## monoclinic ZrO2(010) between TiN(001) electrodes, Al on N's site (2.4 Å into the monoclinic ZrO2(010) from the electrode's outer plane; nearest its centre are Al at 0.0 Å, O at 1.8 Å and O at 1.9 Å) in a stack
PBEsol on r2SCAN geometries results
remark: atoms' shifts narrowly missed their lab check; one small model of the interface; the stack has a lower, rebuilt form; includes a wider rearrangement of the stack; atoms move off their sites; the stack's own moments are left out
defect-induced Zr 3d BE shift in the initial-state approximation (one atom, 3.4 Å from the defect center): -0.36 eV
defect-induced O 1s BE shift in the initial-state approximation (one atom, 3.5 Å from the defect center): -0.04 eV
defect-induced O 1s BE shift in the initial-state approximation (one atom, 3.6 Å from the defect center): -0.05 eV